Calculated properties

Calculations on Ag<sub>6</sub>InSn (P4/mmm) with DFT (PBEsol) yield an average DOS within approximately ±0.4 eV of the Fermi level of 0.323 states/eV per atom.
With DFT (LDA), we obtain for a neutral vacancy on the W sublattice (V<sub>W</sub>) in TaWN<sub>2</sub> (Imm2) (32-atom cell, from the pure elements) (remark: doubtful: it includes the strain energy of another functional's geometry) an E<sub>f</sub> of -1.1 eV.
With LAK, we obtain for the (010) surface of GaAl2PAs2 (Imm2) (6.0 Å film) a theoretical smallest direct gap of 1.086 eV.
With revTPSS, we obtain for the (001) surface of LiAlO2 (P41212) (4.7 Å film) a VBM depth below vacuum of 6.1 eV.
In the lab, undoped HfO2 (monoclinic, P21/c) shows a band gap of 5.7 eV. With HSE06@PBE, we obtain for N on the O site (N<sub>O</sub>) in tetragonal hafnium dioxide (under +1% of biaxial strain in the (001) plane, 6.25% N) a theoretical widest DOS gap near the Fermi level E<sub>F</sub> of 3.320 eV, a theoretical ε(lowest unoccupied) − ε(highest occupied) of 1.752 eV, a net spin magnetization integrated over the cell of 1 μB and a largest on-site spin moment of 0.228 μB.
With DFT (LDA), we obtain for a (100)-oriented film of MgPb (about 11 Å thick (on the ordered crystal's own axes), with Li for the outermost Mg) an average DOS within approximately ±0.2 eV of the Fermi level of 0.534 states/eV per atom.
Calculations on Sb substituting for S (site 3 of 8) in HgZnS2 (P3m1) (12.5% Sb) with PBE+D3 yield a theoretical ε(lowest unoccupied) − ε(highest occupied) of 0.000 eV.
With DFT (r2SCAN), we obtain for the (10-11) PdNi<sub>4</sub> surface (R-3m) (4.5 Å film) a theoretical bandgap energy of 0.0 eV.
Calculations on a neutral Co antisite on the Ni site (Co<sub>Ni</sub>) in CoNiSi<sub>4</sub> (R-3m) (24-atom cell) with DFT (PBEsol) yield an average DOS within approximately ±0.4 eV of the Fermi level of 0.222 states/eV per atom.
Calculations on a neutral H interstitial (H<sub>i</sub>) in beta-ditantalum nitride (27-atom cell, Ta-rich) with PET-OMat-S (machine-learned potential) yield an E<sub>f</sub> of 0.2 eV.
Calculations on VCo<sub>2</sub>Sn (Fm-3m) with DFT (PBEsol) yield an average DOS within approximately ±0.2 eV of the Fermi level of 1.158 states/eV per atom, an avg. Fermi velocity v<sub>F</sub> of 1.510 10⁵ m/s, a spin polarisation in the vicinity of the Fermi level of 50.39 % and a largest on-site spin moment of 1.040 μB.
As measured, LiBr (Fm-3m) has a band gap of 7.9 eV. With GW (G0W0@PBE), we obtain for B1 lithium bromide a theoretical bandgap energy of 7.3 eV.